## orthorhombic NbVN2 (Imm2)
MACE-MPA-0 (machine-learned potential) results
E_form: -0.92 eV/atom

## Sc2Ga3AlN6 (C2/m), (100) surface, 4.5 Å film
HISS+SOC results
remark: doubtful: it includes the strain energy of another functional's geometry
surface energy per unit area: 2.66 J/m²